Calculated properties

a shorted Hf₀.₅Zr₀.₅O₂-based FeCAP (Pca21 phase, (111) orientation) with Rh(111) electrodes (6 cation planes thick, ordered alloy, fcc Rh strained to fit the film, abrupt single-domain model, polarization counted from cubic fluorite, with 1/2 H added for each outermost cation at its top interface, polarized toward the top interface, at the interface that the polarization points toward) was studied in r2SCAN+rVV10 (remark: not checked against measurements), where its number of contacts per unit area between film H and electrode Rh atoms equals 11.0 per nm², its length of the shortest contact between hydrogen in the film and rhodium in the electrode equals 1.69 Å, its mean contact distance d(H_film–Rh_electrode) equals 1.79 Å, its number of contacts per unit area between film O and electrode Rh atoms equals 6.6 per nm², its length of the shortest contact between oxygen in the film and rhodium in the electrode equals 2.03 Å and its mean contact distance d(O_film–Rh_electrode) equals 2.09 Å.